With HSE06-D3(BJ)//r2SCAN+rVV10, we obtain for the etch step (*O)SiF3 + CH3F(g) → *OCH3 + SiF4(g) (CH3F breaking the last Si-O back bond; once the site has reacted with 2 HF) on amorphous SiO2 slab carrying 4.1 F atoms per nm² of surface (at the silicon atom originally bound to fluorine at 1.56, 1.57 and 1.57 Å and to oxygen at 1.60 Å, with the 1.60 Å bond being cleaved, 1.45 nm² slab model) (remark: one edge is a state of the slab's back; one patch of a glass that a learned potential made; one site of one small amorphous model; the surface is metastable, as it has a lower form) a calculated E_g of the thin slab before reaction, surface states included of 7.71 eV, an E_HOMO − E_vac of the slab before reaction of -9.67 eV, a vacuum-referenced lowest unoccupied eigenvalue of the slab prior to the step of -1.96 eV, a calculated electronic gap of the thin slab model at the TS geometry, counting surface states of 4.13 eV, a calculated gap between the highest occupied and lowest unoccupied levels of the thin slab, surface states included, after the step and loss of any gaseous product of 7.01 eV and an E_HOMO − E_vac of the slab (after the step, any gaseous product desorbed) of -8.93 eV.